Calculated properties

LiSbSe$_{2}$, substitutional tin on the antimony site in a sheet, biaxial strain ε$_{∥}$ = +1%, Sn doping level 12.5% | DFT (PBEsol) | relative change in area per atom: 0.000 %
ordered VCl$_{1.5}$Br$_{1.5}$, substitutional sulfur on the chlorine site in a sheet, 8.33% S-doped | r2SCAN meta-GGA (remark: doubtful: the cells may differ in a second way, such as a distortion that only some of them made, so their differences needn't come from the stated change) | relative change in area per atom: -2.447 %